Simulation summary

[PBEsol] BaAuZnIn [R3m]: heat of formation = -0.42 eV atom⁻¹
[HSE06] AgCu6 [R-3] (remark: doubtful: it includes the strain energy of another functional's geometry): heat of formation = 0.06 eV atom⁻¹
[PBEsol] Sc2IrNi3 [R-3m]: heat of formation = -0.64 eV atom⁻¹
[r²SCAN+D4] Ba2Ca7Se3Te6 [Cm] (remark: doubtful: it includes the strain energy of another functional's geometry): heat of formation = -2.04 eV atom⁻¹